Calculated properties

Formula, Symmetry, Theory, Result
tetragonal WFe3Si2, "P4/mmm, No. 123", vdW-DF2, density of states within about 0.2 eV of the Fermi energy 0.479 states/eV per atom
rhombohedral CaSbS3, "R-3, No. 148", DFT (LDA), conduction-band effective mass 0.84 m_0